Calculated properties

N vacancy plus H close to the interface between Si3N4 and a polar face of Al0.25Ga0.75N, 1.4 Å into the amorphous Si3N4 from interface 2, the N face, (000-1), of Al0.25Ga0.75N against Si3N4
functional: TASK
remark: one site in one model; shallow levels aren't counted; the passivant doesn't stay bonded at the defect; its depth differs with its charge
stable charge with the Fermi level at the VBM of Al0.25Ga0.75N: 2 e
stable charge with the Fermi level at the CBM of Al0.25Ga0.75N: 0.00 e

Ga on Si's site near the interface of SiO2 on the polar faces of Al0.25Ga0.75N, 2.3 Å into the amorphous SiO2 from interface 1, the metal face, (0001), of Al0.25Ga0.75N against SiO2, at a site bonded to 4 O
functional: HISS
remark: one site in one model; shallow levels aren't counted
stable charge with the Fermi level at the VBM of Al0.25Ga0.75N: 1 e
stable charge with the Fermi level at the CBM of Al0.25Ga0.75N: -1 e